When Pt on Si's site in 3C-SiC (space group F-43m) is calculated with HSE06, the minimum Pt–C interatomic distance in charge state -1 is 2.07 Å and the off-center displacement of Pt (charge state -1) is 0.01 Å.